Simulation summary

harmonic transition-state theory on RPBE//rev-vdW-DF2 run on surface reaction hfac(ads) + HCOOH(ads) → Hhfac(ads) + HCOO(ads) on Cu(111), Hhfac: hexafluoroacetylacetone (enol), hfac: hexafluoroacetylacetonate finished: log10 of the forward rate constant in s⁻¹ (200 °C, per site at unit coverages) = 1.8, log10 of the forward rate constant in s⁻¹ (300 °C, per site at unit coverages) = 3.4, log10 of the forward rate constant in s⁻¹ (400 °C, per site at unit coverages) = 4.5, log10 of the backward rate constant in s⁻¹ (300 °C, per site at unit coverages) = -0.4
harmonic transition-state theory on rev-vdW-DF2 run on reaction cod* + O* → cyclo[CCH2CH2CHCHCH2CH2CH]* + OH* on Ru(0001), cod: 1,5-cyclooctadiene (remark: this method missed its lab check on barriers) finished: log10 of the forward rate constant in s⁻¹ (200 °C, per site at unit coverages) = 1.0, log10 of the forward rate constant in s⁻¹ (300 °C, per site at unit coverages) = 3.1, log10 of the forward rate constant in s⁻¹ (400 °C, per site at unit coverages) = 4.7, log10 of the backward rate constant in s⁻¹ (300 °C, per site at unit coverages) = 5.2
harmonic transition-state theory on r²SCAN+rVV10//rev-vdW-DF2 run on decomposition of adsorbed SiH₃N(CH₃)₂ to adsorbed N(CH₃)₂ and adsorbed SiH₃ on the Mo(110) surface (remark: the same calculation in rev-vdW-DF2 missed its lab check on barriers; it probably has a faster way to split) finished: log10 of the forward rate constant in s⁻¹ (200 °C) = 8.5, log10 of the forward rate constant in s⁻¹ (300 °C) = 9.5, log10 of the forward rate constant in s⁻¹ (400 °C) = 10.1, log10 of the backward rate constant in s⁻¹ (300 °C, per site at unit coverages) = 5.8, log10 of the reaction probability per collision from the gas (300 °C) = 0.0
harmonic transition-state theory on rev-vdW-DF2 run on elementary step BF₂* + * → BF* + F* on Rh(211) (remark: this method missed its lab check on barriers) finished: log10 of the forward rate constant in s⁻¹ (200 °C) = 4.0, log10 of the forward rate constant in s⁻¹ (300 °C) = 5.5, log10 of the forward rate constant in s⁻¹ (400 °C) = 6.6, log10 of the backward rate constant in s⁻¹ (300 °C, per site at unit coverages) = 4.8